Computed values

[HISS+SOC] KSrBr3 in Cmcm, (110) surface, 12.6 Å film: calculated band-gap energy = 5.44 eV
[r²SCAN] NbO5Ta(0 1 0) in P21/m, 9.6 Å thick layer: electron affinity χ = 3.97 eV
[OFR2] Cr23C6 in Fm-3m, Cd substituting for Cr (4-fold site), 1 in 23: electronic DOS in a window of about ±0.4 eV centered on the Fermi energy = 0.868 states/eV per atom
[LDA] CsK2O4Os in I-4m2, Ir on the Os site, on 1 of 4 sublattice sites: electronic DOS in a window of about ±0.4 eV centered on the Fermi energy = 0.649 states/eV per atom, spin polarisation in the vicinity of the Fermi level = 23.13 %, total magnetic moment per cell = 2.561 μ_B, largest single-site spin moment (m_max) = 0.470 μ_B
[SCAN+rVV10] As2S6Sn3(10-11) in P-3, 13.2 Å thick layer: ionisation energy = 4.93 eV
[HSE06] Ge2MnPt7(1 0 0) in I4/mmm, 5.9 Å thick layer (remark: doubtful: it includes the strain energy of another functional's geometry): surface energy γ = 1.70 J/m²
[r²SCAN] AuIn3Ni2Y3 in P31m, neutral Ni vacancy, 27 atoms per supercell, pure elements as reference: formation energy E_f = 1.12 eV
[SCAN+rVV10] Al4GaP2Sb3 in Imm2, neutral Ga antisite on the Al site (next to 1 P and 3 Sb), 30 atoms/cell: calculated maximum gap around the Fermi energy = 0.972 eV, calculated gap between the highest occupied and lowest unoccupied levels = 0.972 eV